Computed values

## bixbyite indium oxide (space group Ia-3), Zn_In–Hᵢ, on In bonded to 6 O at 2.19 Å on average, magnetization 1 μB per cell at charge +1 and 0 μB per cell at charge 0, not the lowest-energy form at charge +1
r2SCAN + one-dimensional multiphonon theory with HSE06 coupling results
remark: other routes probably dominate; such values missed their lab check badly, and real capture can be far faster
direct multiphonon electron capture cross-section at room temperature, charge state +1: 2.3e-21 cm²

## La₂O₃(0001) (hexagonal, hydroxylated, 10.0 OH/nm²), surface O atom (bonded to H and 2 La, and to Zr of the adsorbate; donating an H bond to O; level with the adsorbate-free surface's top heavy atom; one of 2 alike) beside the adsorbed product of the step O-H* + ZrCl4 → O-ZrCl3* + HCl, θ = 0.83 nm⁻²
PBEsol ΔSCF on r2SCAN+rVV10 geometries results
remark: its lab check passed, but had no case like this; one of several forms of this termination; the surface is metastable, as it has a lower form; the substrate's O line converged slowly; the product may have lower forms; a little less sure, as it converged slowly
O 1s chemical shift referenced to the substrate's own O 1s line: 2.31 eV

## gaseous Ge(OEt), name: ethoxogermanium
G0W0@ωB97X-D3(BJ)//ωB97X-D3(BJ) results
remark: not checked against measurements
ionisation energy of occupied level 7, counted from the highest, degenerate levels grouped: 13.5 eV
ionisation energy of occupied level 8, counted from the highest, degenerate levels grouped: 14.1 eV
ionisation energy of occupied level 9, counted from the highest, degenerate levels grouped: 14.6 eV
ionisation energy of occupied level 10, counted from the highest, degenerate levels grouped: 16.1 eV
ionisation energy of occupied level 11, counted from the highest, degenerate levels grouped: 17.3 eV
ionisation energy of occupied level 12, counted from the highest, degenerate levels grouped: 20.6 eV

## the reaction HCOOH* → HCOO* + H* on Ir(111) precovered with 1.9 hfac per nm², 1.61 nm² cell, hfac: hexafluoroacetylacetonate
harmonic transition-state theory on optB88-vdW//rev-vdW-DF2 results
remark: the same calculation in rev-vdW-DF2 missed its lab check on clean surfaces' barriers
log10(k_1/s⁻¹), forward step, T = 200 °C: 9.2
log10(k_1/s⁻¹), forward step, T = 300 °C: 9.8
log10(k_1/s⁻¹), forward step, T = 400 °C: 10.3
log10(k_rev/s⁻¹) at 300 °C, per site at unit coverages: 5.1

## Mn substituting for Ni at the Σ5 (210)[001] symmetric tilt grain boundary in CsCl-type NiAl, 5.45 solute atoms per nm²
PBEsol results
remark: the solute changed the boundary's structure
moment on the Mn solute atom: 2.86 Bohr magnetons

## tetragonal Al₂SbAs (space group P-4m2), H_As defect, atomically ordered alloy, each species in equilibrium with its pure elemental phase
r2SCAN+rVV10 with HSE06 band edges results
remark: not checked against measurements
ΔH_f (E_F = E_VBM + E_g/2): 3.39 eV
stable charge state q at midgap E_F: 0.00 e

## HZO (space group Pc), Nᵢ defect, net magnetization 1 μB (q = +4), 0 μB (q = +3), metastable geometry for q = +3
DD-r2SCAN results
remark: one charge is never the lowest (negative U); an unsure charge correction
total mass-weighted distortion ΔQ (+4/+3): 3.09 amu^½ Å
maximum atomic displacement between charge states +4 and +3: 0.40 Å

## amorphous In-Zn mixed oxide with a molar In-to-Zn ratio of 1:2, O atom (bonded to 1 In and 3 Zn; 3.10 Å from the defect) at an O vacancy (charge 0; the missing O was bonded to 1 In and 3 Zn; nearest metals Zn at 1.7 Å, Zn at 1.8 Å, In at 2.2 Å, Zn at 2.7 Å and In at 3.0 Å)
r2SCAN results
remark: not checked against measurements; a learned potential made the glass; it may ionize in a larger cell; includes a lasting rearrangement of the glass; with the core hole its sign may differ
initial-state contribution to the O 1s binding energy shift from the average over O atoms in the defect-free film: 0.25 eV
ΔE_B(O 1s, initial state) with respect to the same site in the defect-free cell: -0.14 eV

## hydrolysis of the Ge-H bond of GeH₂(GeH₃)-H (a cluster model of germanium) by water assisted by H₃PO₄ in aqueous solution, microsolvated by 3 additional H2O, c(etchant) = 1 mol/L, direct path without an adduct
r2SCAN-D4/SMD//B3LYP-D4 results
remark: this method missed its lab check; the change with temperature is unreliable; ωB97M-V's barriers for Ge and SiGe are far above those from measured etch rates
log10 of the Eyring rate constant per bond (s⁻¹) at 80 °C and 1 M etchant: -9.2
log10 of the Eyring rate constant per bond (s⁻¹) at 160 °C and 1 M etchant: -6.8

## orthorhombic (Pca2_1) Hf₀.₅Zr₀.₅O₂(111) ferroelectric capacitor with Ru(0001) electrodes at zero bias, 6 cation planes thick, ordered alloy, hcp Ru strained to fit the film, abrupt single-domain model, polarization counted from cubic fluorite, with In in place of all the outermost cations and 1/2 O removed for each outermost cation at its top interface, polarized toward the top interface, planes counted from the interface that the polarization points away from
r2SCAN+rVV10 results
remark: not checked against measurements
average Bader charge of the cations in cation plane 1: 2.58 e
average Bader charge of the cations in cation plane 2: 2.67 e
average Bader charge of the cations in cation plane 3: 2.67 e
average Bader charge of the cations in cation plane 4: 2.67 e
average Bader charge of the cations in cation plane 5: 2.66 e
average Bader charge of the cations in cation plane 6: 1.56 e

## single Pd adatom at a close-packed step on the Ag(100) surface
transition-state theory on PBEsol with r2SCAN+rVV10's prefactor results
remark: the same calculation in r2SCAN+rVV10 missed its lab check on barriers; the prefactor is assumed, and may be tenfold off
exchange rate per path for step descent at 25 °C: 14000 s⁻¹
exchange rate per path for step descent at 100 °C: 680000 s⁻¹
exchange rate per path for step descent at 250 °C: 5.4e+07 s⁻¹
exchange rate per path for step descent at 400 °C: 6.2e+08 s⁻¹

## single interstitial Rh atom in a-SnO₂, charge: +3, configurational average over supercells
DD-PBE0 on r2SCAN geometries results
remark: not checked against measurements; a learned potential made the glass; charge or spin leaves the guest in some cells; an electronic state is unsure
E_m for migration 10 Å away from the lowest-energy site: 4.21 eV

## dissociation step *CH₂C → *CH₂ + *C on the Al-terminated (10-11) facet of Ni₂Al₃
RPBE//rev-vdW-DF2 results
activation barrier relative to the adsorbed reactant: 1.77 eV

## Al substituting for Ta in a stack of amorphous Ta₂O₅ sandwiched between TiN(001) electrodes, with 5.2 nm⁻² of excess O, 2.8 angstrom from the electrode's outer atomic plane at interface no. 1, bonding partners 1 N and 6 O, 8.6×10¹³ per square centimetre
LAK results
remark: one site in one model
Bader electrons gained by the electrode from the defect: -0.70
Bader charge of the Al atom: 2.60 e

## SiOCH(CH₃)₂ on the mixed silicon/titanium-terminated Ti₅Si₃ (0001) surface
optB88-vdW//rev-vdW-DF2 results
remark: the same calculation in rev-vdW-DF2 missed its lab check; the program warned about an electronic state
formation energy relative to CH₄(g), H₂O(g), SiH₄(g) and H₂(g): 0.11 eV

## amorphous In-Ga-Zn oxide (In:Ga:Zn = 4:1:1), O atom (neighbours In at 2.19 Å (which has 5 O), In at 2.25 Å (5 O), In at 2.29 Å (5 O), In at 2.32 Å (6 O); 1.68 Å from the defect) at an O vacancy (charge +2; the missing O was bonded to 4 In; nearest metals In at 2.0 Å, In at 2.3 Å, In at 2.5 Å, In at 2.6 Å and In at 3.1 Å)
r2SCAN with half a core hole results
remark: such values missed their lab check; a learned potential made the glass; includes a lasting rearrangement of the glass
E_onset(with defect) − E_onset(without defect) for the same atom's O K-edge absorption: -0.47 eV
O K-edge absorption centroid shift relative to the same atom without the defect: -0.76 eV

## diamond (carbon), Ni_C defect, charge 0, spin 1, about C3v symmetry, nucleus: Ni with 4 C at 1.76 to 1.77 Å, part of the defect and with the most spin
DD-PBE0 on HSE06 geometries results
remark: not checked against measurements
⁶¹Ni quadrupole coupling constant: 79.8 MHz

## tetragonal tantalum (space group P4₂/mnm), bound vacancy–carbon pair, energetically favoured Ta site, 7-fold Ta coordination of C, host Ta moved off-site
r2SCAN results
remark: rough, from a coarse k-mesh
relaxation volume ΔV_rel: -6.4 Å3

## clean Si(111)-(2×2) with adatoms, reaction GeH3SiH3(g) → GeH2SiH3* + H* (dissociative adsorption; GeH2SiH3 goes to the Si adatom and H to the Si rest atom) at an adatom and the nearest rest atom (bare Si and bare Si), surface cell area 1.54 nm²
transition-state theory on rev-vdW-DF2//r2SCAN+rVV10 results
remark: r2SCAN+rVV10 missed its lab check on barriers
common logarithm of the barrier-crossing frequency per free site, in s⁻¹, from the gas at 1 Torr and 400 °C: 3.0
common logarithm of the barrier-crossing frequency per free site, in s⁻¹, from the gas at 1 Torr and 600 °C: 2.9
common logarithm of the barrier-crossing frequency per free site, in s⁻¹, from the gas at 1 Torr and 800 °C: 2.9
common logarithm of the barrier-crossing frequency per free site, in s⁻¹, from the gas at 1 Torr and 1000 °C: 2.9
log10 k_ads→TS (k in s⁻¹) at 400 °C: 10.7
log10 k_ads→TS (k in s⁻¹) at 600 °C: 11.0

## the gas-phase dissociative electron attachment e⁻ + Mo(C2Me2)(CO)5 → Mo(C2Me2)(CO)4⁻ + CO, C2Me2: 2-butyne
r2SCAN-D4//ωB97X-D3(BJ) results
remark: not checked against measurements
thermochemical threshold at 0 K: 0.06 eV

## pristine GaN(10-10) after adsorption of 3.0 HBr/nm², reaction HBr(g) → HBr(surface, split or whole), surface unit cell of 0.99 nm²
RPBE//r2SCAN+rVV10 results
remark: not checked against measurements
average reaction energy from zero to this coverage: -2.63 eV
avg. reaction energy, initial coverage 2.0 nm⁻², final coverage as stated: -2.37 eV

## monoclinic ZrO2 (space group P21/c), S on O's site, charge +3, spin 1/2, on the O site with 3 Zr at a mean 2.09 Å, about C1 symmetry, nucleus: S with 1 O at 1.64 Å and 4 Zr at 2.52 to 3.09 Å, part of the defect and with the most spin
HSE06 results
remark: this charge is never the stable one; the isotropic part lacks core polarization
A_iso(³³S): 97.2 MHz
dipolar part T of the ³³S hyperfine tensor (A∥ = A_iso + 2T): 60.4 MHz

## anatase titanium dioxide, interstitial Fe diffusion, path: the lowest for long-range travel, charge +3
HSE06 results
remark: the supercell may bias an open shell's anisotropy; not checked against measurements
minimum eigenvalue of ΔP_ij = P_ij(saddle) − ⟨P_ij(ground state)⟩, averaged over orientations, P being the elastic dipole tensor (positive for expansion): -7.3 eV
middle eigenvalue of ΔP = P_saddle − ⟨P_ground state⟩, with ⟨ ⟩ the average over orientations (positive for lattice expansion): 1.6 eV
largest principal value of the saddle-point elastic dipole tensor relative to the orientationally averaged ground-state dipole tensor (positive for lattice expansion): 4.6 eV

## antiparallel bilayer of CdI2-type ZnBr2 in AbC CbA stacking, stacking order: bottom → top, anions: uppercase
rev-vdW-DF2 results
remark: not checked against measurements; sensitive to the choice of valence shells
E − E(AbC AcB): 53.19 meV per unit cell
vertical distance between the nearest atomic planes of adjacent layers: 3.812 Å